* β-Mg2Si(110) with a tetragonal Si3Ge(112) [diamond structure (110)] overlayer: r2SCAN+rVV10 work per unit area to separate the interface into two free surfaces 1.89 J/m2, shortest distance across the interface 2.39 Å, dipole-induced potential shift at the interface 1.06 eV
* La3Se4 deposited on β-Ga2O3(001): r2SCAN with HSE06 band edges (remark: this method failed its lab check) barrier height ΦBn -0.33 eV, barrier height ΦBp 4.52 eV
* a-Al0.7Y0.3O1.5 on a monolayer WSe2 substrate: dielectric-dependent PBE0 (remark: a learned potential made the glass; this method failed its lab check) theoretical Eg,ins 6.578 eV
* tetragonal ZnGeAs2(100) grown on tetragonal InGaP2(001) [zincblende (100)], fit 3: r2SCAN+rVV10 with HSE06 band edges (remark: not checked against measurements) valence band lineup (film measured from the substrate) 0.50 eV, conduction band lineup (film measured from the substrate) -0.26 eV